Simulation summary

Formula & Case & Theory & Electron affinity [eV] \\
\hline
CdSe (cadmium selenide) & (10-10) film, roughly 15 Å in thickness, outermost Se sites occupied by Te & RPBE & 4.23 \\